{"compound": "BaSbO3", "space_group": "R-3, no. 148", "method": "hybrid DFT (HSE06)", "volume [Å³/atom]": 15.2}
{"compound": "Rb3RhF6", "space_group": "Fm-3m, no. 225", "method": "r2SCAN+rVV10", "ρ [g/cc]": 4.23, "E_compound − E_competing phases [meV atom⁻¹]": 18, "cohesive energy per atom [eV atom⁻¹]": 3.98}
{"compound": "ZnSnP2 (zinc tin phosphide)", "space_group": "Pmc2_1, no. 26", "method": "a calculation of effective masses (r2SCAN on HSE06's structure, without spin-orbit coupling)", "hole effective mass in the lightest direction [m₀]": 0.46, "hole effective mass in the heaviest direction [m₀]": 0.97, "splitting between the top two valence bands at the VBM [eV]": 0.03, "smallest splitting between the lowest and next conduction bands near the conduction band minimum [eV]": 0.04, "minimum energy spacing between the highest and second-highest valence bands near the band edge [eV]": 0.00, "average effective mass of the heavier carrier (r2SCAN) [m₀]": 0.62}
{"compound": "Li2CaC6P", "space_group": "P3m1, no. 156", "system": "wavelength: 633, thickness: 10", "method": "DFT (PBE)", "C*": 12, "solar absorptance of a flat surface [%]": 62, "visible light transmittance of a 10 nm thick film [%]": 76, "hyperbolic bandwidth [eV]": 1.13}
{"compound": "CuBr (cuprous bromide)", "space_group": "Fm-3m, no. 225", "method": "r2SCAN, with polar phonons by Feynman's polaron", "effective mass of the large hole polaron [m₀]": 2.324}
{"compound": "NaAgSe", "space_group": "P4/nmm, no. 129", "method": "DFT (r2SCAN)", "ρ [g/cc]": 5.36, "E_compound − E_competing phases [meV atom⁻¹]": -20, "cohesive energy per atom [eV atom⁻¹]": 2.90}
{"compound": "CuScTe2", "space_group": "P3m1, no. 156", "system": "temperature: 300", "method": "self-consistent phonons (a learned potential corrected by r2SCAN, on DFT's structure as the potential relaxed it when warm)", "lowest static phonon frequency in the supercell at room temperature (SCPH, r2SCAN-corrected potential) [cm-1]": 33, "static ω of the softest cell-doubling phonon (T = 300 K, SCPH, r²SCAN-corrected ML potential) [cm-1]": 33, "static frequency of the lowest-lying zone-centre optic mode at room temperature by SCPH with an interatomic potential corrected to the r2SCAN level [cm-1]": 66, "lowest optical phonon frequency at q = 0 in the static limit, if the mode is polar, at room temperature from SCPH with a machine-learned potential corrected to r2SCAN [cm-1]": 66, "anharmonicity measure σ at room temperature from SCPH with an r2SCAN-corrected potential": 0.31, "equilibrium volume at room temperature (SCPH, r2SCAN-corrected MLIP) [Å³/atom]": 26.30}
{"compound": "RbCuTe", "space_group": "P6_3/mmc, no. 194", "method": "r2SCAN+rVV10", "volume [Å³/atom]": 30.2}